* Ga4TeSeS2 (space group #156): PBE+D3(BJ) heat of formation -0.5 eV atom⁻¹
* NbW2Al6 (space group #21): MACE-MPA-0 (machine-learned potential) heat of formation -0.1 eV atom⁻¹